Simulation summary

At the r²SCAN+rVV10 level, cubic Na₂LiSbSe₃ (P2₁3) shows a heat of formation of -0.97 eV atom⁻¹. According to r²SCAN+rVV10, orthorhombic Lu₂NiCO₂ (Immm) has a heat of formation of -2.14 eV atom⁻¹. At the r2SCAN meta-GGA level, NaCu2Si (R-3m) shows a heat of formation of -0.07 eV atom⁻¹. According to r2SCAN meta-GGA, monoclinic FeCr₂Se₄ (C2/m) has a heat of formation of -0.69 eV atom⁻¹.